- KSrBi(BO3)2 in No. 11: r²SCAN+rVV10, without spin-orbit coupling, averaged at 300 K, over all directions average effective mass of holes 1.83 m_e
- GeSbO3(AsO4) in No. 2: r²SCAN+rVV10, averaged at 300 K average effective mass of holes 29.20 m_e
- NaCl-type cesium fluoride: r²SCAN+rVV10, without spin-orbit coupling, averaged at 300 K, over all directions average effective mass of holes 1.94 m_e
- PrLuO3 perovskite: r²SCAN+rVV10, without spin-orbit coupling, averaged at 300 K, over all directions average effective mass of holes 2.06 m_e
- Cd4MnTeSe4 in No. 82: r²SCAN+rVV10, without spin-orbit coupling, averaged at 300 K, over all directions average effective mass of holes 0.73 m_e
- Mg2ZnBeTe4 in No. 82: r²SCAN+rVV10, without spin-orbit coupling, averaged at 300 K, over all directions average effective mass of holes 0.71 m_e
- MgZn2Be3Te6 in No. 122: r²SCAN+rVV10, without spin-orbit coupling, averaged at 300 K, over all directions average effective mass of holes 0.53 m_e
- gallium sesquisulfide in No. 165: r²SCAN+rVV10, without spin-orbit coupling, averaged at 300 K, over all directions average effective mass of holes 2.73 m_e
- Li6MgTe4 in No. 166: r²SCAN+rVV10, without spin-orbit coupling, averaged at 300 K, over all directions average effective mass of holes 0.67 m_e
- As2S9 in No. 155: r²SCAN+rVV10, without spin-orbit coupling, averaged at 300 K, over all directions average effective mass of holes 6.72 m_e
- Dy6OsO12 in R-3: r²SCAN+rVV10, without spin-orbit coupling, averaged at 300 K, over all directions average effective mass of holes 4.63 m_e
- Sr3As2S6 in No. 15: r²SCAN, without spin-orbit coupling, averaged at 300 K, over all directions average effective mass of holes 0.74 m_e
- GaVI2Br in No. 62: r²SCAN+rVV10, without spin-orbit coupling, averaged at 300 K, over all directions average effective mass of holes 3.57 m_e
- Pb(SO4)F2 in No. 14: r²SCAN+rVV10, averaged at 300 K average effective mass of holes 5.54 m_e
- MgTi2O2(AsO4)2 in No. 14: r²SCAN+rVV10, averaged at 300 K average effective mass of holes 4.06 m_e
- Bi3GaO6 in No. 36: r²SCAN, averaged at 300 K, over all directions average effective mass of holes 2.91 m_e
- Ag31SbO16N16S8 in No. 1: r²SCAN, without spin-orbit coupling, averaged at 300 K, over all directions average effective mass of holes 4.78 m_e
- wurtzite BeTe in P63mc: r²SCAN, without spin-orbit coupling, averaged at 300 K, over all directions average effective mass of holes 0.60 m_e
- Na4MoO4Te in No. 111: r²SCAN+rVV10, without spin-orbit coupling, averaged at 300 K, over all directions average effective mass of holes 1.36 m_e
- Mg27Cd8SnTe36 in No. 115: r²SCAN, without spin-orbit coupling, averaged at 300 K, over all directions average effective mass of holes 1.56 m_e
- NaAlS2 in No. 122: r²SCAN, averaged at 300 K, over all directions average effective mass of holes 1.71 m_e
- Tl3In(SO4)4F4 in No. 2: r²SCAN+rVV10, averaged at 300 K average effective mass of holes 5.80 m_e
- γ-manganese(II) selenide: r²SCAN+rVV10, without spin-orbit coupling, averaged at 300 K, over all directions average effective mass of holes 1.40 m_e
- Li2HgCl4 in No. 65: r²SCAN+rVV10, averaged at 300 K average effective mass of holes 1.52 m_e
- cadmium chloride hydroxide in No. 160: r²SCAN+rVV10, averaged at 300 K average effective mass of holes 2.82 m_e
- Rb4Bi2Si2O7(CO3)2 in C2: r²SCAN+rVV10, without spin-orbit coupling, averaged at 300 K, over all directions average effective mass of holes 3.50 m_e
- MgBe3Te4 in No. 31: r²SCAN+rVV10, without spin-orbit coupling, averaged at 300 K, over all directions average effective mass of holes 0.68 m_e
- YSnF7 in No. 4: r²SCAN, averaged at 300 K, over all directions average effective mass of holes 20.94 m_e
- ordered Cd0.8Zn0.2S in No. 160: r²SCAN, averaged at 300 K, over all directions average effective mass of holes 1.03 m_e
- CsTbTeI2 in Pnma: r²SCAN+rVV10, without spin-orbit coupling, averaged at 300 K, over all directions average effective mass of holes 1.58 m_e
- ordered BaGe1.5Si0.5O5 in No. 4: a calculation of effective masses (r²SCAN on HSE06's structure, without spin-orbit coupling) average effective mass of holes 19.91 m_e, effective hole mass m_h* along the direction of smallest mass 10.50 m_e, density of states effective mass of holes m_dh 12.16 m_e, energy separation between the highest and second-highest valence bands at the VBM k-point 0.05 eV, minimum splitting between the top two valence bands near the VBM 0.00 eV, absolute VBM offset between spin channels 0.00 eV
- ZnO in F-43m: r²SCAN+rVV10, averaged at 300 K average effective mass of holes 1.56 m_e [lab value: ZnO (wurtzite, P63mc): hole mass 0.59 m_e (single value)]